Simulation summary

Calculations on a silicon dangling bond back-bonded to three nitrogen atoms near the interface of Si3N4 on polar Al0.25Ga0.75N faces (5.1 Å into the amorphous Si3N4 from interface 2, the N face, (000-1), of Al0.25Ga0.75N against Si3N4, total charge 0, reaction: Si• + NH3 → Si-NH2 + H) with HISS (remark: one path at one site in one model; the bonds that change differ from those named; an end point may not be fully relaxed; not checked against measurements) yield an energy of the transition state relative to the neutral dangling bond alone and NH3 in the gas of 1.04 eV and an energy of the final state relative to the neutral dangling bond alone and NH3 in the gas of 0.66 eV.
With HSE06, we obtain for a Si dangling bond (backed by three Si) near the interface of Al2O3 on Si(001) (0.5 Å into the Si from interface 2, the lower (001) face of Si against Al2O3, total charge 0, reaction: Si• + NH3 → Si-NH2 + H) (remark: one path at one site in one model; the bonds that change differ from those named; not checked against measurements) an energy of the transition state relative to the neutral dangling bond alone and NH3 in the gas of 0.81 eV.
With LC-ωPBE, we obtain for a Si dangling bond (backed by three Si) near the interface of SiO2 on Si(001) (model 3) (0.8 Å into the Si from interface 2, total charge 0, reaction: Si• + NH3 → Si-NH2 + H) (remark: one path at one site in one model; the bonds that change differ from those named; the released atom ends up bonded, not free; not checked against measurements) an energy of the transition state relative to the neutral dangling bond alone and NH3 in the gas of 1.65 eV.